{"formula": "shorted parallel-plate capacitor made of (0001)-oriented WZ GaN and (111)-oriented, carbon-terminated TiC electrodes", "case": "8 cation planes thick, rock-salt TiC strained to fit the film, single domain, at the interface that the polarization points away from", "xc": "r2SCAN+rVV10", "remark": "not checked against measurements; an interface reacted", "number of contacts from film N to electrode C, normalized by interface area [per nm²]": 11.4, "minimum distance between N in the film and C in the electrode [Å]": 1.33, "average contact length d_avg from nitrogen in the film to carbon in the electrode [Å]": 1.33, "number of contacts from film Ga to electrode C, normalized by interface area [per nm²]": 34.2, "minimum distance between Ga in the film and C in the electrode [Å]": 2.03, "average contact length d_avg from gallium in the film to carbon in the electrode [Å]": 2.04}
{"formula": "shorted parallel-plate capacitor made of (0001)-oriented WZ GaN and (111)-oriented, carbon-terminated TaC electrodes", "case": "8 cation planes thick, rock-salt TaC strained to fit the film, single domain, at the interface that the polarization points away from", "xc": "r2SCAN+rVV10", "remark": "not checked against measurements; an interface reacted", "number of contacts from film N to electrode C, normalized by interface area [per nm²]": 11.4, "minimum distance between N in the film and C in the electrode [Å]": 1.39, "average contact length d_avg from nitrogen in the film to carbon in the electrode [Å]": 1.39, "number of contacts from film Ga to electrode C, normalized by interface area [per nm²]": 34.2, "minimum distance between Ga in the film and C in the electrode [Å]": 2.01, "average contact length d_avg from gallium in the film to carbon in the electrode [Å]": 2.01}